compound, space group, case, functional, remark, result
half-Heusler DyNiBi, -, N-on-Bi substitution, HSE06, 4f levels left out, acceptor ionization energy (0/1-) 0.02 eV; (0/1-) defect level below the bottom of the conduction band 0.29 eV; (1-/2-) defect level above the top of the valence band 0.20 eV; (1-/2-) defect level below the bottom of the conduction band 0.11 eV
LaMgAuTe3, P21/m, -, r2SCAN+rVV10, -, Vzz(Au) 8.21 ×10²¹ V/m²; quadrupole asymmetry parameter for gold 0.48; Au NQCC (absolute value) 109 MHz; position of the highest-frequency peak in the gold NQR spectrum 56.3 MHz
Ni2ZrSb, P63/mmc, "neutral Sb vacancy defect, Sb-rich", r2SCAN, "ends as Ni on Sb's site, 4.1 Å from a vacancy of Ni", formation enthalpy 2.24 eV
Tl2AgMnCl6, I4/m, -, r2SCAN, -, Curie point 413 K; spin-wave stiffness 660 meV Å²; exchange stiffness coefficient 4.3 pJ/m
VCoPt, Cmcm, -, r2SCAN + spin-orbit coupling, -, orbital magnetic moment of vanadium with spins along the b axis 0.009 μ_B; orbital magnetic moment of platinum with spins along the b axis 0.018 μ_B; orbital moment per Co atom (M ∥ c) 0.059 μ_B; orbital moment per Pt atom (M ∥ c) 0.013 μ_B
Sm5Ir2O12, C2/m, -, r2SCAN shifted to the HSE06 gap, 4f levels left out, "theoretical absorption onset energy minus bandgap 0.02 eV; direct absorption onset at α = 10 μm⁻¹ 1.06 eV; direct absorption coefficient at 589 nm 9.9 per μm; ideal solar cell efficiency η (thickness L = 0.5 μm, direct absorption) 25.1 %"
CaPt2Au4, I4/mmm, 197Au Mössbauer resonance, r2SCAN, -, QS(Au) 2.86 mm/s; Vzz(Au) 24.8 ×10²¹ V/m²; quadrupole asymmetry parameter for gold 0.73
CsAuI2Cl2, P21/c, 197Au Mössbauer resonance, r2SCAN+rVV10, -, QS(Au) 1.11 mm/s; Vzz(Au) 10.1 ×10²¹ V/m²; quadrupole asymmetry parameter for gold 0.49